[HSE] CaMg₄Ir in Pmma, Va_{Ir}× defect, 24-atom host supercell: density of states within about 0.4 eV of the Fermi level = 0.450 states/eV per atom
[r²SCAN] V7Rh in Im-3m, neutral V-on-Rh antisite, 32-atom cell: density of states within about 0.4 eV of the Fermi level = 1.271 states/eV per atom
[r²SCAN] SrTi4O8 in R-3m, Y substituting for Sr, 1 in 4: density of states within about 0.4 eV of the Fermi level = 0.536 states/eV per atom
[r2SCAN+rVV10] Ni₆In₂C in Fm-3m: density of states within about 0.4 eV of the Fermi level = 0.505 states/eV per atom
[r²SCAN] Y₂Ir₃Ga in P6₃/mmc, Va_{Ir}× defect, 36-atom host supercell: density of states within about 0.4 eV of the Fermi level = 0.563 states/eV per atom
[optB88-vdW] SrCaRu₂Ge₂ in P4mm: density of states within about 0.4 eV of the Fermi level = 0.430 states/eV per atom
[r²SCAN] CoNiSi in Pnma: density of states within about 0.4 eV of the Fermi level = 0.766 states/eV per atom, shear modulus (Hill average) = 95.11 GPa, Young's modulus (Hill average) = 251.5 GPa, Poisson's ratio (Hill average) = 0.322, longitudinal speed of sound in a polycrystal = 6.858 km/s, transverse speed of sound in a polycrystal = 3.513 km/s
[r2SCAN+SOC] Ba₄PtPdBr₂ in P2/m, Pd_{Br}× defect (site 2 of 2), 32-atom host supercell: density of states within about 0.4 eV of the Fermi level = 0.500 states/eV per atom